| crystal | space group | system | functional | result |
|---|---|---|---|---|
| half-Heusler HfPtGe | - | - | DFT (PBE) | lowest optical phonon frequency at Γ (imaginary shown as negative) 167.0 cm-1 |
| ScNbVMo | Pm | +0.75% uniaxial strain along [100] | DFT (PBE) | maximum first-shell bond length around scandium 3.522 Å; mean strain normal to the load axis -0.259 % |
| CaMgRb2F6 | Fm-3m | +1% uniaxial strain along [001] | HSE06@PBE | computed electronic band gap 8.88 eV |
| antifluorite lithium telluride | - | at 1 GPa | r2SCAN+D3(BJ) | directionally averaged hole effective mass (harmonic mean) 0.474 m_e |
| ordered CuAlS1.5Se0.5 | C2 | - | PBE+D4 | directionally averaged hole effective mass (harmonic mean) 0.564 m_e |
| ordered Hf0.5Ti0.5MoS4 | C2/m | - | DFT (PBE) | enthalpy of formation -0.94 eV/atom |
| ordered PtIn1.5Ga0.5 | P-4m2 | at 1.5 GPa | DFT (PBE) | volume strain ε_V -1.502 % |
| ordered W0.5Mo0.5O3 | Pmc21 | +1% uniaxial strain along [010], other dimensions held | rVV10 | average nearest-neighbor distance ⟨d_NN⟩ 1.790 Å; minimum first-shell coordination distance d_min of Mo 1.686 Å; maximum first-shell bond length around molybdenum 2.172 Å |